crystal & case & method & remark & result \\
\hline
amorphous Si3N4 with surface NH2 (4.3 nm⁻²) and NH (4.3 nm⁻²) & band of the Si-N stretch of NH2 bonded to Si (the lower in wavenumber of 2 such; one mode per cell) at the reacting site after the step N-H* + HfCl4 → N-HfCl3* + HCl, A_cell = 1.2 nm² & DFT (PBEsol) & such values missed their lab check in r2SCAN+rVV10; one small patch, and a learned potential made the glass; the product may have lower forms & harmonic wavenumber 785 cm-1 \\
amorphous InGaZnO4 with 6.9 OH per nm² & band of the O-H stretch of OH bonded to Ga (one mode per cell) at the reacting site before the step O-H* + O-AlMe2* → (O)2AlMe* + CH4 (earlier: AlMe3 monomer binds at O-H and loses Me as CH4), 1.2 nm² cell & r2SCAN+rVV10 & such values missed their lab check in r2SCAN+rVV10; one small patch, and a learned potential made the glass; noisy force constants & harmonic wavenumber 3801 cm-1; anharmonic frequency (Morse estimate) 3615 cm-1; harmonic frequency of the deuterated isotopologue (D replacing H) 2768 cm-1 \\